Calculated properties

Compound; Space group; Method; Remark; Heat of formation [eV atom⁻¹]
ScPdCu₂Ni₂; Imm2; DFT-PBEsol; -; -0.38
WTa₅C₆; C222; DFT-r2SCAN; -; -0.13
Li₄Ag₄SeS₃; Cm; vdW-DF-C09; -; -0.73
HfZrSnS₆; Cm; DFT (LDA); -; -1.26
Na₂CuPS₄; I-42m; DFT-HSE06; -; -0.70
NbMoCuAl₃; R3m; DFT-r2SCAN; -; -0.38
Ag2MgGeSeTe3; Cm; optB88-vdW; -; -0.30
Hf₂MoAg; P4/mmm; TM; -; -0.10
Ta₄CoSi; I422; DFT-r2SCAN; -; -0.43
Sr₂PdPtSn₆; Amm2; BEEF-vdW; doubtful: it includes the strain energy of another functional's geometry; -0.53
SrAuSi₂P₃; P2₁/m; optB88-vdW; doubtful: it includes the strain energy of another functional's geometry; -0.45
Cu2ZnCl4; I-42m; DFT-HSE06; -; -0.92
BeMgCd₂Te₄; P-42m; DFT-r2SCAN; -; -0.63
MgZnSi₂SbP₃; P1; DFT-HSE06; -; -0.30
BaAuGa₂Si; I4mm; MS-PBEl; -; -0.51
HfTi₂Mg; P4/mmm; DFT-HSE06; -; 0.22
Pt₅GeSi₃; Amm2; DFT-PBEsol; -; -0.36
In₃GaAlN₅; R3m; PET-MAD-S 1.6 (machine-learned potential); -; -0.43
In2AlP2Bi; P-3m1; PBEsol+D3; doubtful: it includes the strain energy of another functional's geometry; -0.13
In₅AlP₄As₂; P3m1; PET-OMat-S (machine-learned potential); -; -0.27
Pt₅Sn₂; P4/mmm; OFR2; doubtful: it includes the strain energy of another functional's geometry; -0.37
CuPS; Pnma; DFT-r2SCAN; -; -0.31
Zr₄C₂TeSe; P-6m2; WC; doubtful: it includes the strain energy of another functional's geometry; -1.20
KAgO₂; C2/m; WC; doubtful: it includes the strain energy of another functional's geometry; -0.69